Calculated properties

According to DFT-PBEsol, Sn3Si3N8 in Pm, no. 6 (-1.2% biaxial strain in the (010) plane) has an elastic strain energy of 4.052 meV per atom and an average in-plane stress (σ_xx + σ_yy)/2 (tensile > 0) of -3.964 GPa.